DFT results

perovskite ScCrO3, neutral chromium vacancy, periodic cell with 40 atoms by r2SCAN+rVV10 (remark: not the ground state) -> total spin moment per cell 18 μB, maximum spin magnetic moment on a single atom 2.516 μB
orthorhombic CaMn2NAs (Cmcm), neutral boron interstitial, periodic cell with 30 atoms by r2SCAN+rVV10 -> total spin moment per cell 1 μB, maximum spin magnetic moment on a single atom 3.321 μB
KNa2VO4 (I-42m), Ba substituting for Na, 1 in 8 by PBEsol -> total spin moment per cell 1 μB, maximum spin magnetic moment on a single atom 0.182 μB
LaAlGeO5 (C2/c), neutral La vacancy, 32-atom cell by PBEsol+SOC -> total spin moment per cell 2.998 μB, maximum spin magnetic moment on a single atom 0.602 μB, magnitude of the largest atomic orbital magnetic moment 0.002 μB
low cristobalite (SiO2), iron-on-silicon substitution, with 25% iron by PBEsol -> total spin moment per cell 4 μB, maximum spin magnetic moment on a single atom 2.874 μB
PNO (I212121), neutral P vacancy, 48-atom cell by vdW-DF -> total spin moment per cell 1 μB, maximum spin magnetic moment on a single atom 0.317 μB
LaZn3N3 (P63/mmc), Al substituting for Zn (4-fold site), 1 in 18 by WC (remark: doubtful) -> total spin moment per cell 0.238 μB, maximum spin magnetic moment on a single atom 0.039 μB
triclinic HFeO2 (P1), zinc-on-iron substitution (site 2 of 2), 1-in-16 replacement by LDA+U -> total spin moment per cell 3.997 μB, maximum spin magnetic moment on a single atom 4.298 μB
stibnite Sb2S3, nickel-on-antimony substitution (5-fold site), 1-in-16 replacement by rVV10 -> total spin moment per cell 1 μB, maximum spin magnetic moment on a single atom 0.544 μB
rhombohedral K2MgC2O6 (R-3m), boron-on-carbon substitution, 1-in-8 replacement by vdW-DF-C09 -> total spin moment per cell 0.932 μB, maximum spin magnetic moment on a single atom 0.226 μB
SrY2O4 (I41/amd), Na substituting for Sr, 1 in 4 by r2SCAN -> total spin moment per cell 1 μB, maximum spin magnetic moment on a single atom 0.112 μB
trigonal S (P3_2), lithium on a lattice site (site 2 of 2), 1-in-27 replacement by mTASK -> total spin moment per cell 0.996 μB, maximum spin magnetic moment on a single atom 0.239 μB
cubic LiHfPtAl (F-43m), zinc-on-aluminum substitution, 1-in-8 replacement by optB88-vdW (remark: doubtful) -> total spin moment per cell 0.272 μB, maximum spin magnetic moment on a single atom 0.022 μB
monoclinic MgCd2Te3 (P2_1), neutral cadmium vacancy (site 1 of 2), periodic cell with 24 atoms by PBEsol (remark: doubtful: the moment doesn't fit the electron count, so bands are partly filled on this k-mesh) -> total spin moment per cell 0.549 μB, maximum spin magnetic moment on a single atom 0.102 μB
tetragonal Cs3MnH5 (I4/mcm), rubidium-on-cesium substitution (8-fold site), 1-in-12 replacement by r2SCAN -> total spin moment per cell 20 μB, maximum spin magnetic moment on a single atom 3.697 μB
scheelite-type ScVO4 (I4_1/a), lutetium-on-vanadium substitution, 1-in-8 replacement by r2SCAN -> total spin moment per cell 2 μB, maximum spin magnetic moment on a single atom 0.309 μB
In2MnZnF6 (Fm-3m), Cd substituting for Zn, 1 in 4 by PBEsol -> total spin moment per cell 20 μB, maximum spin magnetic moment on a single atom 4.315 μB
orthorhombic PBr5 (Pbcm), neutral phosphorus vacancy, periodic cell with 48 atoms by r2SCAN -> total spin moment per cell 1.001 μB, maximum spin magnetic moment on a single atom 0.236 μB
Ba3V2O8 (R-3m), P substituting for O (5-fold site), 3.12% P by PBEsol -> total spin moment per cell 1 μB, maximum spin magnetic moment on a single atom 0.384 μB
rhombohedral La2Se3 (R-3c), phosphorus-on-selenium substitution, with 8.33% phosphorus by r2SCAN -> total spin moment per cell 1 μB, maximum spin magnetic moment on a single atom 0.325 μB
hexagonal AgAlO2 (P6_3/mmc), ruthenium-on-silver substitution, 1-in-8 replacement by r2SCAN0 -> total spin moment per cell 3 μB, maximum spin magnetic moment on a single atom 2.319 μB
rhombohedral CsICl6 (R-3m), neutral iodine vacancy, periodic cell with 32 atoms by r2SCAN+rVV10 (remark: doubtful: the cell's symmetry or starting geometry may have kept it from a lower structure) -> total spin moment per cell 5 μB, maximum spin magnetic moment on a single atom 0.748 μB
tetragonal Ba2NiO4 (I4/mmm), neutral nickel vacancy, periodic cell with 35 atoms by HSE03 -> total spin moment per cell 4 μB, maximum spin magnetic moment on a single atom 0.856 μB
orthorhombic ScGaAlN3 (Cmc2_1), neutral scandium vacancy, periodic cell with 24 atoms by PBEsol -> total spin moment per cell 2.949 μB, maximum spin magnetic moment on a single atom 0.804 μB